{"compound": "aqueous-phase silicon–carbon bond oxidation of Si(OH)2F-CH3 (a model cluster for a low-dielectric-constant organosilicate) with H2SO5 as the oxidant", "system": "3 extra explicit H2O, preassociated etchant at 1 mol/L, multistep oxidation", "method": "LC-ωPBE-D3(BJ)/SMD//B3LYP-D4", "remark": "this method missed its lab check; in ωB97M-V/SMD it lies below a neighboring minimum, so is no barrier from that side", "ΔG_TS1 vs. isolated reactants (Si–O bond making plus 2 H transfers, T = 25 °C) [kJ mol⁻¹]": 58.8}
{"compound": "Ge-Ge bond of the germanium cluster model Ge(GeH3)2(OH)-GeH3 undergoing oxidation by H2O2 plus NH3 in aqueous solution", "system": "3 extra explicit H2O, preassociated etchant at 1 mol/L, multistep oxidation", "method": "r²SCAN-D4/SMD//B3LYP-D4", "remark": "this method missed its lab check; in ωB97M-V/SMD it lies below a neighboring minimum, so is no barrier from that side", "Gibbs free energy difference ΔG at 25 °C of transition state 1 (Ge-O formation accompanied by H transfer) with respect to the sum of the isolated reactants [kJ mol⁻¹]": 27.1}
{"compound": "In-O bond cleavage of the In(OH)2(H2O)-OSn(OH)3 cluster for an oxide of In, Ga, Zn or Sn such as IGZO or ITO, by HCl in aqueous solution", "system": "3 additional explicit water molecules, 1 M preassociated etchant, incoming ligand binds to the metal first", "method": "LC-ωPBE-D3(BJ)/SMD//B3LYP-D4", "remark": "this method missed its lab check; includes the metal's uptake of water; the metal may hold too few waters; forms with a further bridge, which can be much lower, were left out", "G(TS1) − G(separated reactants) for In–Cl formation at 25 °C [kJ mol⁻¹]": -99.5, "G_rel(TS2) at 25 °C (In–O bond rupture, isolated reactants = 0) [kJ mol⁻¹]": -109.6, "G(product complex) − G(separated reactants) at 25 °C [kJ mol⁻¹]": -121.9}
{"compound": "neutral hydrolysis of the Ge–N bond of GeF3-NH2 (a model cluster for the oxidized germanium nitride surface) in water", "system": "associative route in pure H₂O, 3 explicit waters in addition to the reactants", "method": "PBE0-D3(BJ)/SMD//B3LYP-D4", "remark": "this method missed its lab check; no saddle was found, so a constrained structure stands in for it", "G(TS1) − G(separated reactants) for Ge–O formation at 25 °C [kJ mol⁻¹]": 25.4}
{"compound": "breaking of the Hf-O bond by HF(aq) in hafnium silicate modeled as the cluster Hf(OH)3-OSi(OH)3", "system": "3 extra explicit H2O, [etchant] = 1 M, incoming ligand coordinates to the metal first", "method": "r²SCAN-D4/SMD//B3LYP-D4", "remark": "this method missed its lab check; includes the metal's uptake of water; the metal may hold too few waters; forms with a further bridge, which can be much lower, were left out", "G(TS1) − G(separated reactants) for Hf–F formation at 25 °C [kJ mol⁻¹]": -23.9, "free energy of the third transition state (Hf-O bond breaking) with respect to the isolated reactants at 25 °C [kJ mol⁻¹]": -33.0}
{"compound": "the aqueous cleavage of the Sn-O bond of Sn(OH)3-OIn(OH)2(H2O) (a cluster model of an oxide of In, Ga, Zn or Sn, such as IGZO or ITO) by H3PO4", "system": "3 further explicit waters, etchant at 1 mol/L, a path on which the metal first binds the new group", "method": "ωB97M-V/C-PCM//B3LYP-D4", "remark": "this method missed its lab check; includes the metal's uptake of water; the metal may hold too few waters; forms with a further bridge, which can be much lower, were left out", "G(TS1) − G(separated reactants) for Sn–O formation at 25 °C [kJ mol⁻¹]": -88.9, "G(first intermediate) − G(separated reactants) at 25 °C (intermediate with the bond intact and a new non-water group on the metal) [kJ mol⁻¹]": -154.8, "Gibbs free energy change at 25 °C from the separated reactants to the second intermediate, with the bond intact and a new non-water ligand on the metal center [kJ mol⁻¹]": -100.0, "free energy of the third transition state (Sn-O bond breaking) with respect to the isolated reactants at 25 °C [kJ mol⁻¹]": -98.1, "G(product complex) − G(separated reactants) at 25 °C [kJ mol⁻¹]": -109.8}
{"compound": "Si-H bond oxidation by H2O2 in aqueous solution (Si cluster model SiH(SiH3)(OH)-H)", "system": "stepwise oxidative pathway, 1 M etchant, 3 added explicit waters", "method": "PBE0-D3(BJ)/SMD//B3LYP-D4", "remark": "this method missed its lab check; in ωB97M-V/SMD it lies below a neighboring minimum, so is no barrier from that side", "Gibbs free energy difference ΔG at 25 °C of transition state 1 (Si-O formation accompanied by H transfer) with respect to the sum of the isolated reactants [kJ mol⁻¹]": 65.0}
{"compound": "the aqueous cleavage of the B-O bond of B(OH)F-OSi(OH)3 (a cluster model of borosilicate glass) by F⁻ with NH4⁺", "system": "3 further explicit waters, etchant at 1 mol/L, its parts already together, associative path", "method": "LC-ωPBE-D3(BJ)/SMD//B3LYP-D4", "remark": "this method missed its lab check; in ωB97M-V/SMD it lies below a neighboring minimum, so is no barrier from that side", "G(TS1) − G(separated reactants) for B–F formation at 25 °C [kJ mol⁻¹]": 15.5, "TS2 free energy referenced to the free reactants (H-transfer step, T = 25 °C) [kJ mol⁻¹]": 29.5}
{"compound": "reaction of the F⁻ anion with Ge(OH)2F–SiH3 (model compound for SiGe) that cleaves the Ge–Si linkage in water", "system": "3 extra explicit H2O, [etchant] = 1 M, associative pathway", "method": "ωB97M-V/SMD//B3LYP-D4", "remark": "this method missed its lab check", "G(TS1) − G(separated reactants) for Ge–F formation at 25 °C [kJ mol⁻¹]": 9.0}
{"compound": "aqueous cleavage of the Hf-O bond in Hf(OH)3-OAl(OH)2(H2O) (cluster model of doped or mixed HfO2) by H2O2 with its O-O bond intact", "system": "3 extra explicit H2O, [etchant] = 1 M, incoming ligand coordinates to the metal first", "method": "ωB97M-V/SMD//B3LYP-D4", "remark": "this method missed its lab check; includes the metal's uptake of water; the metal may hold too few waters; forms with a further bridge, which can be much lower, were left out", "G(TS1) − G(separated reactants) for Hf–O formation at 25 °C [kJ mol⁻¹]": -51.8, "relative free energy of TS3 (3 H transfers, 25 °C, isolated reactants = 0) [kJ mol⁻¹]": -56.2}
{"compound": "the aqueous cleavage of the Si-O bond of Si(CH3)2-O in the ring Si(CH3)2O(SiH2O) (a cluster model of a low-k organosilicate) by F⁻", "system": "3 further explicit waters, etchant at 1 mol/L, associative path", "method": "PBE0-D3(BJ)/SMD//B3LYP-D4", "remark": "this method missed its lab check", "G(TS1) − G(separated reactants) for Si–F formation at 25 °C [kJ mol⁻¹]": 40.3, "G_rel of the intermediate (adduct, 25 °C, separated reactants as reference) [kJ mol⁻¹]": 11.8, "G_rel(TS2) at 25 °C (Si–O bond rupture, isolated reactants = 0) [kJ mol⁻¹]": 16.2, "G(product complex) − G(separated reactants) at 25 °C [kJ mol⁻¹]": -57.6}
{"compound": "the aqueous cleavage of the B-O bond of BF2-OSi(OH)3 (a cluster model of borosilicate glass) by F⁻ with NH4⁺", "system": "3 further explicit waters, etchant at 1 mol/L, its parts already together, associative path", "method": "r²SCAN-D4/SMD//B3LYP-D4", "remark": "this method missed its lab check; no saddle was found, so a constrained structure stands in for it; in ωB97M-V/SMD it lies below a neighboring minimum, so is no barrier from that side", "ΔG_TS1 vs. isolated reactants (B–O bond making plus 2 H transfers, T = 25 °C) [kJ mol⁻¹]": 3.0}
{"compound": "the aqueous cleavage of the Si-N bond of Si(NH2)3-N(SiH3)2 (a cluster model of silicon nitride) by water (helped by acetic acid)", "system": "3 further explicit waters, etchant at 1 mol/L, associative path", "method": "PBE0-D3(BJ)/SMD//B3LYP-D4", "remark": "this method missed its lab check; no saddle was found, so a constrained structure stands in for it", "G(TS1) − G(separated reactants) for Si–O formation at 25 °C [kJ mol⁻¹]": 20.0}
{"compound": "the aqueous oxidation of the Si-C bond of Si(OH)F2-CH2SiH3 (a cluster model of SiC or SiCO) by H2SO5", "system": "3 further explicit waters, etchant at 1 mol/L, its parts already together, multistep oxidation", "method": "PBE0-D3(BJ)/SMD//B3LYP-D4", "remark": "this method missed its lab check; in ωB97M-V/SMD it lies below a neighboring minimum, so is no barrier from that side", "Gibbs free energy difference ΔG at 25 °C of transition state 1 (Si-O formation accompanied by H transfer) with respect to the sum of the isolated reactants [kJ mol⁻¹]": 65.1}
{"compound": "aqueous ClO⁻ oxidation of the corner SiF-Si bond on an H-terminated Si10 cage representing Si(111)", "system": "stepwise oxidative pathway, 1 M etchant, 3 added explicit waters", "method": "r²SCAN-D4/SMD//B3LYP-D4", "remark": "this method missed its lab check; the vibrations don't confirm a saddle", "G(TS1) − G(separated reactants) for Si–O formation at 25 °C [kJ mol⁻¹]": 42.7}
{"compound": "the aqueous cleavage of the Si-Ge bond of SiF3-Ge(GeH3)3 (a cluster model of SiGe) by HF", "system": "3 further explicit waters, etchant at 1 mol/L, associative path", "method": "r²SCAN-D4/SMD//B3LYP-D4", "remark": "this method missed its lab check; in ωB97M-V/SMD it lies below a neighboring minimum, so is no barrier from that side", "Gibbs free energy difference ΔG at 25 °C of transition state 1 (Si-F formation accompanied by H transfer) with respect to the sum of the isolated reactants [kJ mol⁻¹]": 28.5}
{"compound": "H2SO5 oxidation of the Si–H bond in Si(OSiH3)3-H in water (cluster model of native oxide on Si)", "system": "3 extra explicit H2O, preassociated etchant at 1 mol/L, multistep oxidation", "method": "ωB97M-V/C-PCM//B3LYP-D4", "remark": "this method missed its lab check; a structure keeps a stray imaginary mode", "ΔG_TS1 vs. isolated reactants (Si–O bond making plus 2 H transfers, T = 25 °C) [kJ mol⁻¹]": 92.6}
{"compound": "reaction of the F⁻ anion with Si(OH)F2–GeH3 (model compound for SiGe) that cleaves the Si–Ge linkage in water", "system": "3 extra explicit H2O, [etchant] = 1 M, associative pathway", "method": "PBE0-D3(BJ)/SMD//B3LYP-D4", "remark": "this method missed its lab check; in ωB97M-V/SMD it lies below a neighboring minimum, so is no barrier from that side", "G(TS1) − G(separated reactants) for Si–F formation at 25 °C [kJ mol⁻¹]": 20.4, "G(TS3, H transfer) − G(isolated reactants) at 25 °C [kJ mol⁻¹]": 24.7, "Gibbs free energy change at 25 °C from the separated reactants to transition state 4 (H-transfer step) [kJ mol⁻¹]": 30.7}
{"compound": "aqueous reaction Zr(OH)3-OSi(OH)3 + F⁻ (Zr–O cleavage, Zr silicate cluster model)", "system": "3 extra explicit H2O, [etchant] = 1 M, incoming ligand coordinates to the metal first", "method": "LC-ωPBE-D3(BJ)/SMD//B3LYP-D4", "remark": "this method missed its lab check; includes the metal's uptake of water; the metal may hold too few waters; forms with a further bridge, which can be much lower, were left out", "free energy of TS1 (forming Zr-F, breaking Zr-O) relative to isolated reactants at 25 °C [kJ mol⁻¹]": 4.2}
{"compound": "oxidation of SiF3-H at the Si-H bond by aqueous H2O2 in the presence of NH3", "system": "3 extra explicit H2O, preassociated etchant at 1 mol/L, multistep oxidation", "method": "ωB97M-V/SMD//B3LYP-D4", "remark": "this method missed its lab check; no saddle was found, so a constrained structure stands in for it", "Gibbs free energy difference ΔG at 25 °C of transition state 1 (Si-O formation accompanied by H transfer) with respect to the sum of the isolated reactants [kJ mol⁻¹]": 32.4}
{"compound": "aqueous-phase reaction SiH2(OH)-Si(SiH3)2GeH3 + HF2⁻ (Si–Si cleavage, SiGe cluster model)", "system": "3 extra explicit H2O, [etchant] = 1 M, associative pathway", "method": "ωB97M-V/SMD//B3LYP-D4", "remark": "this method missed its lab check; no saddle was found, so a constrained structure stands in for it", "G(TS1) − G(separated reactants) for Si–F formation at 25 °C [kJ mol⁻¹]": 54.4, "free energy of the Si–Si cleavage transition state TS2 at 25 °C relative to the reactants at infinite separation [kJ mol⁻¹]": 33.2}
{"compound": "the aqueous cleavage of the Si-N bond of Si(SiH3)(NH2)2-NHSiH3 (a cluster model of silicon-rich nitride) by HF with H3O⁺", "system": "3 further explicit waters, etchant at 1 mol/L, its parts already together, associative path", "method": "ωB97M-V/SMD//B3LYP-D4", "remark": "this method missed its lab check", "G(TS1) − G(separated reactants) for Si–O formation at 25 °C [kJ mol⁻¹]": -19.9, "ΔG(INT1, adduct) at 25 °C relative to separated reactants [kJ mol⁻¹]": -34.9, "Gibbs energy ΔG at 25 °C of the third TS referenced to the separated reactants (Si–F bond formation accompanied by 2 hydrogen transfers) [kJ mol⁻¹]": -44.5}
{"compound": "Ge-H cleavage, GeH2(GeH3)-H cluster for Ge, OH⁻ with N(CH3)4⁺, aqueous", "system": "with 3 extra waters treated explicitly, 1 mol L⁻¹ preassembled etchant, direct pathway involving no adduct", "method": "ωB97M-V/SMD//B3LYP-D4", "remark": "this method missed its lab check; no saddle was found, so a constrained structure stands in for it", "free energy of TS1 (forming Ge-O, breaking Ge-H) relative to isolated reactants at 25 °C [kJ mol⁻¹]": 111.0}
{"compound": "Ge wet-etch step modeled by Ge-Ge cleavage of the GeH2(GeH3)-GeH3 cluster with F⁻(aq)", "system": "6 extra explicit H2O, [etchant] = 1 M, direct route, no adduct", "method": "ωB97M-V/SMD//B3LYP-D4", "remark": "this method missed its lab check; no saddle was found, so a constrained structure stands in for it; in ωB97M-V/SMD it lies below a neighboring minimum, so is no barrier from that side", "ΔG‡ of the first step (concerted Ge–F formation and Ge–Ge cleavage) measured from the separated reactants at 25 °C [kJ mol⁻¹]": 126.5}
{"compound": "the aqueous oxidation of the Si-Si bond of SiH(NH2)2-SiH3 (a cluster model of silicon-rich nitride) by H2O2", "system": "3 further explicit waters, etchant at 1 mol/L, multistep oxidation", "method": "ωB97M-V/SMD//B3LYP-D4", "remark": "this method missed its lab check; no saddle was found, so a constrained structure stands in for it", "G(TS1) − G(separated reactants) for Si–O formation at 25 °C [kJ mol⁻¹]": 59.6}
{"compound": "reaction of the F⁻ anion with Sc(OH)F(H2O)–OSc(OH)2(H2O) (model compound for Sc2O3) that cleaves the Sc–O linkage in water", "system": "3 extra explicit H2O, [etchant] = 1 M, incoming ligand coordinates to the metal first", "method": "PBE0-D3(BJ)/SMD//B3LYP-D4", "remark": "this method missed its lab check; includes the metal's uptake of water; the metal may hold too few waters; forms with a further bridge, which can be much lower, were left out", "G(TS1) − G(separated reactants) for Sc–F formation at 25 °C [kJ mol⁻¹]": -9.9, "G_rel(TS2) at 25 °C (Sc–O bond rupture, isolated reactants = 0) [kJ mol⁻¹]": -27.5}
{"compound": "Al-Sb bond breaking by acid hydrolysis (H3O⁺, aqueous) in the Al(OH)2(H2O)-SbH2 cluster model of AlSb", "system": "3 extra explicit H2O, [etchant] = 1 M, hydrolysis pathway", "method": "PBE0-D3(BJ)/SMD//B3LYP-D4", "remark": "this method missed its lab check; includes the metal's uptake of water; the metal may hold too few waters", "relative Gibbs free energy of TS1 vs. separated reactants (Al–Sb cleavage, 25 °C) [kJ mol⁻¹]": 22.3, "relative Gibbs energy of the intermediate with respect to the separated reactants, with the bond broken and no new group other than water on the metal, at 25 °C [kJ mol⁻¹]": -9.5, "TS2 free energy referenced to the free reactants (H-transfer step, T = 25 °C) [kJ mol⁻¹]": -4.5, "G(product complex) − G(separated reactants) at 25 °C [kJ mol⁻¹]": -66.9}
{"compound": "the aqueous cleavage of the Si-N bond of Si(NH2)2(OH)-NHSiH3 (a cluster model of silicon nitride) by HF with acetic acid", "system": "3 further explicit waters, etchant at 1 mol/L, its parts already together, associative path", "method": "PBE0-D3(BJ)/SMD//B3LYP-D4", "remark": "this method missed its lab check", "G(TS1) − G(separated reactants) for Si–F formation at 25 °C [kJ mol⁻¹]": 1.0, "free-energy change at 25 °C on going from the isolated reactants to the third transition state (formation of the Si-O bond) [kJ mol⁻¹]": -38.5}
{"compound": "Si–H bond cleavage in SiH(SiH3)F-H (Si cluster model) by H2O in aqueous solution", "system": "associative route in pure H₂O, 3 explicit waters in addition to the reactants", "method": "ωB97M-V/C-PCM//B3LYP-D4", "remark": "this method missed its lab check; in ωB97M-V/SMD it lies below a neighboring minimum, so is no barrier from that side", "ΔG_TS1 vs. isolated reactants (Si–O bond making plus 2 H transfers, T = 25 °C) [kJ mol⁻¹]": 74.3}
{"compound": "the aqueous cleavage of the Si-F bond of Si(OH)3-F by water", "system": "no further explicit waters, etchant at 1 mol/L, associative path", "method": "DLPNO-CCSD(T)/CBS//B3LYP-D4 plus ωB97M-V/SMD solvation", "remark": "this method missed its lab check; in ωB97M-V/SMD it lies below a neighboring minimum, so is no barrier from that side", "G(TS1) − G(separated reactants) for Si–O formation at 25 °C [kJ mol⁻¹]": 38.2}
{"compound": "Si–N scission by H2O (aq, H3PO4-assisted) at corner SiH-NH of cage Si4(NH)6 (Si3N4 cluster model, H at other corners)", "system": "3 extra explicit H2O, [etchant] = 1 M, associative pathway", "method": "ωB97M-V/SMD//B3LYP-D4", "remark": "this method missed its lab check; no saddle was found, so a constrained structure stands in for it", "G(TS1) − G(separated reactants) for Si–O formation at 25 °C [kJ mol⁻¹]": 8.6}
{"compound": "wet-chemical oxidation by aqueous AcOOH of the Si-C bond of Si(OH)2F-CH2SiH3, a cluster representing SiC or SiCO", "system": "stepwise oxidative pathway, 1 M etchant, 3 added explicit waters", "method": "ωB97M-V/SMD//B3LYP-D4", "remark": "this method missed its lab check; in ωB97M-V/SMD it lies below a neighboring minimum, so is no barrier from that side", "Gibbs free energy difference ΔG at 25 °C of transition state 1 (Si-O formation accompanied by H transfer) with respect to the sum of the isolated reactants [kJ mol⁻¹]": 59.8}